With HSE06, we obtain for La/Ta co-substituted Pca2₁ Hf₀.₅Zr₀.₅O₂ (La on 3.12% of cation sites, Ta on 3.12% of cation sites) (fully relaxed, one Hf₁₅Zr₁₅LaTaO₆₄ special quasirandom structure (SQS), single-domain, x_1 along the long axis and x_3 along P, with P referenced to fluorite) (remark: not checked against measurements) an elastic stiffness C11 of 336 GPa, an elastic stiffness C22 of 404 GPa, an elastic stiffness C33 of 391 GPa, an elastic stiffness C23 of 132 GPa, an elastic stiffness C13 of 96 GPa and an elastic stiffness C12 of 131 GPa. With r²SCAN, we obtain for In-doped wurtzite AlN with In on 16.7% of cation sites, filling adjacent (0001) planes one after another (variable-cell relaxation to zero stress, Al₄₀In₈N₄₈ supercell, single-domain state) (remark: not checked against measurements) an elastic stiffness C11 of 355 GPa, an elastic stiffness C12 of 127 GPa, an elastic stiffness C13 of 104 GPa, an elastic stiffness C33 of 368 GPa and an elastic stiffness C44 of 98 GPa. Calculations on polar orthorhombic (Pca21) Hf0.5Zr0.5O2 with Sb on 12.5% of the cation sites and compensating vacancies on 3.12% of the O sites (stress-free, one quasi-random Hf14Zr14Sb4O62 cell, single domain, axis 1 the long one and 3 along the polarization as counted from fluorite) with PBEsol (remark: not checked against measurements) yield an elastic stiffness C11 of 281 GPa, an elastic stiffness C22 of 310 GPa, an elastic stiffness C33 of 315 GPa, an elastic stiffness C23 of 107 GPa, an elastic stiffness C13 of 87 GPa and an elastic stiffness C12 of 114 GPa. Calculations on wurtzite ZnO alloyed with Mg at 16.7% of the cation sites (film orientation (0001), -2% biaxial strain, single quasi-random Zn₄₀Mg₈O₄₈ supercell, mono-domain) with r²SCAN (remark: not checked against measurements) yield an elastic stiffness C11 of 214 GPa, an elastic stiffness C12 of 133 GPa, an elastic stiffness C13 of 117 GPa, an elastic stiffness C33 of 253 GPa and an elastic stiffness C44 of 35 GPa.